Computed values

* monoclinic zirconium(IV) oxide, La_Zr-Al_Zr, charge -1, spin 1/2, about C1 symmetry, nucleus: Zr with 7 O at 2.08 to 2.22 Å, 3.1 Å from the atom with the most spin: DFT-HSE06 (remark: this charge is never the stable one; the isotropic part lacks core polarization) axial hyperfine parameter b of ⁹¹Zr (defined by A∥ = a + 2b) 0.27 MHz